When polar orthorhombic (Pca21) Hf0.5Zr0.5O2 with uncompensated vacancies on 1.56% of the O sites ((001) film at 0% biaxial strain, one quasi-random Hf16Zr16O63 cell) is calculated with r²SCAN+rVV10, the mean Zr charge state from Bader partitioning, positive for electron loss is 2.62 e.

When antipolar orthorhombic (Pbca) ZrO2 with Se on 3.12% of the anion sites (stress-free, Zr32O62Se2 cell) is calculated with r²SCAN+rVV10, the mean Zr charge state from Bader partitioning, positive for electron loss is 2.66 e, the mean O charge state from Bader partitioning, positive for electron loss is -1.34 e and the mean Se charge state from Bader partitioning, positive for electron loss is -1.02 e.